| formula | space group | system | theory | remark | formation enthalpy [eV] |
|---|---|---|---|---|---|
| ordered Ba0.5Sr0.5HfO3 | Cmmm, orthorhombic | Va_{Hf}^0 defect, supercell size: 30 atoms, reference: pure elements | r2SCAN | - | 17.7 |
| ordered Cd0.5Zn0.5In2O4 | F-43m, cubic | O_{i}^0 defect, supercell size: 28 atoms, reference: pure elements | MACE-MPA-0+D3(BJ) (machine-learned potential) | - | 1.2 |
| Si2CGe | R3m, rhombohedral | Va_{C}^0 defect, supercell size: 28 atoms, reference: pure elements | LDA | doubtful | -2.6 |
| B32 LiGa | - | Ga_{Li}^0 defect, Li-rich case, periodic cell with 32 atoms | LDA | doubtful: it includes the strain energy of another functional's geometry | 1.9 |
| Au2Bi | Fd-3m, cubic | Va_{Bi}^0 defect, Au-rich case, periodic cell with 24 atoms | PBEsol | doubtful | 1.0 |
| ZnSnN2 | R3m, rhombohedral | Sn_{Zn}^0 defect, supercell size: 28 atoms, reference: pure elements | RPBE | doubtful: it includes the strain energy of another functional's geometry | 2.1 |
| GaAl2N3 | P3m1, trigonal | Va_{Al}^0 defect (site 2 of 2), supercell size: 24 atoms, reference: pure elements | PBEsol | - | 9.2 |
| NiS | P-3m1, trigonal | Va_{S}^0 defect, Ni-rich case, periodic cell with 36 atoms | LDA | doubtful: it includes the strain energy of another functional's geometry | 0.6 |
| ordered Sn0.25Si0.25Ge0.5 | R3m, rhombohedral | Va_{Ge}^0 defect (next to 1 Si and 3 Sn), supercell size: 28 atoms, reference: pure elements | PET-OMAD-S (machine-learned potential) | - | 1.1 |
| ordered WGe0.5Si1.5 | Amm2, orthorhombic | Va_{Ge}^0 defect, supercell size: 36 atoms, reference: pure elements | r2SCAN+D3(BJ) | doubtful: it includes the strain energy of another functional's geometry | 2.1 |
| β-Zr2N2S | - | Va_{S}^0 defect, supercell size: 30 atoms, reference: pure elements | MACE-MPA-0 (machine-learned potential) | - | 3.4 |
| KInS2 | R-3m, rhombohedral | Va_{K}^0 defect, supercell size: 28 atoms, reference: pure elements | PBE | - | 3.0 |
| TiWN2 | Pmm2, orthorhombic | Ti_{W}^0 defect, supercell size: 32 atoms, reference: pure elements | r2SCAN | - | -2.0 |
| L12 Ag3In | Pm-3m | neutral In vacancy, 32-atom cell, In-rich | LDA | - | 1.1 |
| 1T-HfS2 | P-3m1 | neutral Hf interstitial, 27-atom cell, Hf-rich | SevenNet-l3i5+D3(BJ) (machine-learned potential) | - | -2.0 |
| B1 KF | - | Va_{F}^0 defect, F-rich case, periodic cell with 32 atoms | rVV10 | doubtful: it includes the strain energy of another functional's geometry | 6.6 |
| IrAuAg2 | Pmm2, orthorhombic | Va_{Ir}^0 defect, supercell size: 32 atoms, reference: pure elements | LDA | doubtful: it includes the strain energy of another functional's geometry | 0.8 |
| GeAsSe | - | neutral Ge vacancy (site 2 of 2) in a sheet, 24-atom cell, from the pure elements | PBE+D3(BJ) | - | 2.3 |
| LaIrSi3 | I4mm, tetragonal | Va_{Si}^0 defect (4-fold site), supercell size: 25 atoms, reference: pure elements | PBE | doubtful: it includes the strain energy of another functional's geometry | 2.1 |
| TaCr2 | P6_3/mmc, hexagonal | Va_{Ta}^0 defect, Ta-rich case, periodic cell with 36 atoms | PET-OMat-S (machine-learned potential) | - | 4.6 |
| InGaAlSb3 | P3m1, trigonal | Al_{Ga}^0 defect, supercell size: 24 atoms, reference: pure elements | r2SCAN | - | -0.1 |
| CoNi2B3 | Amm2 | neutral B vacancy (site 1 of 4), 36-atom cell, from the pure elements | PBE | - | 0.7 |
| Sr2Ca2Sb2O | Imm2, orthorhombic | Va_{Sr}^0 defect (10-fold site), supercell size: 35 atoms, reference: pure elements | PBE | doubtful: it includes the strain energy of another functional's geometry | 3.9 |
| NaLiAsPN4 | I-4, tetragonal | P_{Li}^0 defect, supercell size: 32 atoms, reference: pure elements | SevenNet-0 (machine-learned potential) | - | 3.7 |
| HfPtSi2 | Pmn2_1, orthorhombic | Va_{Hf}^0 defect, supercell size: 32 atoms, reference: pure elements | PBEsol | - | 2.4 |
| ordered NaCl0.8Br0.2 | R-3m, rhombohedral | H_{i}^0 defect, supercell size: 30 atoms, reference: pure elements | optB88-vdW | doubtful: it includes the strain energy of another functional's geometry | 2.5 |
| α-PbO2-type GeO2 | - | O_{i}^0 defect, Ge-rich case, periodic cell with 24 atoms | PBE+D3 | doubtful: it includes the strain energy of another functional's geometry | 6.7 |
| ordered W0.4Mo0.6S0.6Se1.4 | Cm, monoclinic | Va_{W}^0 defect (next to 2 S and 4 Se), supercell size: 30 atoms, reference: pure elements | PBEsol | doubtful: it includes the strain energy of another functional's geometry | 5.3 |
| monoclinic HfO2 | P21/c | neutral Hf vacancy, 24-atom cell, Hf-rich | PBE | - | 16.5 |
| YAlO3 | R32, rhombohedral | Y_{Al}^0 defect, supercell size: 40 atoms, reference: pure elements | PBEsol | - | -1.6 |
| Li2TaNbO6 | Amm2 | neutral O vacancy (next to 1 Li, 1 Nb and 1 Ta), 30-atom cell, from the pure elements | PBEsol | doubtful: it includes the strain energy of another functional's geometry | 5.8 |
| NbGe3 | Pm-3n | neutral Nb vacancy, 32-atom cell, Nb-rich | r2SCAN | - | 0.7 |